crystal, space group, method, remark, result
amorphous Al2O3 with an AlY metal gate, -, r2SCAN, a learned potential made the glass; this method failed a lab check: effective work function on HfO₂, "effective gate work function φm,eff 3.48 eV"
palmierite-type Ba3V2O8(01-12)/tetragonal BaO2(001) interface, -, r2SCAN+rVV10, -, work of separation W_sep 0.560 J m⁻²; minimum atom–atom distance between film and substrate 2.58 Å; dipole potential step across the interface -0.371 eV
β-Ga0.75Al1.25O3/β-Ga2O3 interface grown on β-Al0.5Ga1.5O3(010), -, a dielectric-dependent hybrid + spin-orbit coupling, this method failed a lab check: barrier for holes, valence band lineup (first layer measured from the second layer) -0.0414 eV
2D heterostructure PbO/MoSi2N4, -, HSE06 with r2SCAN's spin-orbit shift, -, computed band gap of the bottom layer 2.40 eV; computed band gap of the top layer 3.56 eV
tetragonal Nb3Si2(111)/cubic LaN(100) interface, -, r2SCAN+rVV10, this method failed a lab check: work of separation, work of separation W_sep 1.86 J m⁻²
In0.1875Al0.125Ga0.6875As0.5P0.5/In0.1875Al0.125Ga0.6875As0.8125P0.1875 interface grown on GaAs(001), -, HSE06 + spin-orbit coupling, -, conduction band lineup (second layer measured from the first layer) -0.172 eV; valence band lineup (first layer measured from the second layer) -0.182 eV; computed band gap of the first layer 1.78 eV; computed band gap of the second layer 1.42 eV
monoclinic Ga2O3, -, an estimate of the branch point (r2SCAN), -, E_CNL − EV 3.12 eV
L12 Al3Hf, "Pm-3m, #221", r2SCAN, with spin-orbit coupling, energy relative to competing phases 31 meV per atom
SnS2 on HfNCl, -, r2SCAN+rVV10 with HSE06 band edges, -, conduction band lineup (top layer measured from the bottom layer) -0.830 eV
"hexagonal LaZn5(10-10)/orthorhombic ScSi(111) interface, fit 2", -, r2SCAN+rVV10, -, work of separation W_sep 1.99 J m⁻²; minimum atom–atom distance between film and substrate 2.27 Å; work function of the film minus that of the substrate 0.0457 eV
orthorhombic Cu2GeTe3(010)/cubic PbSe(100) interface, -, r2SCAN+rVV10, -, minimum atom–atom distance between film and substrate 2.45 Å; dipole potential step across the interface 0.532 eV
Ba3As2O8, "R-3m, #166", r2SCAN, -, epitaxial strain on 4H-SiC(0001) at the optimal symmetry-conserving lattice match 6.4 %; area of the smallest cell lattice-matched to 4H-SiC(0001) to within 2% 205 Å²; misfit strain for the best simple symmetry-preserving match to 4H-SiC(0001) 6.4 %; ε_misfit on 4H-SiC(0001) (best simple lattice match) 6.4 %
bilayer NiSe, -, r2SCAN+rVV10, this method failed a lab check: work of separation, ideal work of separation 0.477 J m⁻²
orthorhombic InS(010)/tetragonal BPO4(100) stack, -, r2SCAN+rVV10 with HSE06 band edges, -, valence band lineup (film measured from the substrate) 5.09 eV; conduction band lineup (film measured from the substrate) -2.66 eV
hexagonal YGa2(10-11)/γ-AgI(110) interface, -, r2SCAN+rVV10, this method failed a lab check: work of separation, work of separation W_sep 0.848 J m⁻²
Fm-3m ErSb(100) on P-4m2 InGaAs2(100) [zincblende (110)], -, r2SCAN+rVV10, -, minimum atom–atom distance between film and substrate 2.67 Å; dipole potential step across the interface -0.349 eV
"tetragonal Sr2TiO4(001)/tetragonal K2HgO2(001) interface, fit 2", -, r2SCAN+rVV10, -, work of separation W_sep 0.312 J m⁻²; minimum atom–atom distance between film and substrate 2.71 Å; dipole potential step across the interface 0.903 eV
monoclinic TaSe3(10-1)/rhombohedral RbLuO2(0001) interface, -, r2SCAN+rVV10, -, minimum atom–atom distance between film and substrate 3.45 Å; dipole potential step across the interface 3.65 eV
trigonal Ge2Sb2Te5(0001) covered by cubic ScPd3(111), -, r2SCAN+rVV10 with HSE06 band edges, this method failed a lab check: a barrier's change between two metals on one substrate, n-SBH -0.0600 eV; p-SBH 0.393 eV
P21/c MoO2(010) on P-3m1 ZrS2(0001), -, r2SCAN+rVV10, this method failed a lab check: work of separation, work of separation W_sep 0.177 J m⁻²
"ferroelectric orthorhombic HfO2(100) covered by α-W(110), fit 2", -, r2SCAN+rVV10 with HSE06 band edges, this method failed a lab check: a barrier's change between two metals on one substrate, n-SBH 1.91 eV; p-SBH 4.13 eV
orthorhombic Pd2B(010)/α-W(100) interface, -, r2SCAN+rVV10, -, work of separation W_sep 4.39 J m⁻²; minimum atom–atom distance between film and substrate 2.28 Å; work function of the film minus that of the substrate 0.384 eV
"hexagonal MgTe(10-10)/cubic SrTiO3(100) interface, fit 2", -, r2SCAN+rVV10, -, work of separation W_sep 0.932 J m⁻²; minimum atom–atom distance between film and substrate 2.02 Å; dipole potential step across the interface 1.70 eV
interface between Ca5Ge3 and Si(001), -, r2SCAN with HSE06 band edges, -, n-SBH 0.646 eV; p-SBH 0.473 eV
C2/c Y2MoO6(100) on R-3c LaAlO3(01-12), -, r2SCAN+rVV10, -, minimum atom–atom distance between film and substrate 2.25 Å; dipole potential step across the interface 1.66 eV
cubic LiCl(100)/tetragonal BaSrTi2O6(110) [perovskite (100)] stack, -, r2SCAN+rVV10 with HSE06 band edges, -, valence band lineup (film measured from the substrate) -0.455 eV; conduction band lineup (film measured from the substrate) 4.13 eV
"tetragonal CuAlS2(110)/cubic Si(100) stack, fit 4", -, r2SCAN+rVV10 with HSE06 band edges, -, valence band lineup (film measured from the substrate) -1.16 eV; conduction band lineup (film measured from the substrate) 0.858 eV
2D heterostructure MoSeS/PtSe2, -, r2SCAN+rVV10 with HSE06 band edges, -, conduction band lineup (top layer measured from the bottom layer) -0.226 eV
"zinc-blende ZnTe(111)A covered by rhombohedral Ti2O3(0001), fit 2", -, r2SCAN+rVV10 with HSE06 band edges, this method failed a lab check: a barrier's change between two metals on one substrate, n-SBH 0.594 eV; p-SBH 1.44 eV
rhombohedral PdCoO2(01-12)/orthorhombic PbBi2S4(001) interface, -, r2SCAN+rVV10, this method failed a lab check: work of separation, work of separation W_sep 0.958 J m⁻²
Bi4Pd4Zr3, "I-42m, #121", r2SCAN, -, shear elastic modulus 39 GPa; Young's modulus E 103 GPa
NaCl-type TbTe(100)/cubic TaN(100) interface, -, r2SCAN+rVV10, -, work of separation W_sep 1.27 J m⁻²; minimum atom–atom distance between film and substrate 2.33 Å; work function of the film minus that of the substrate 0.180 eV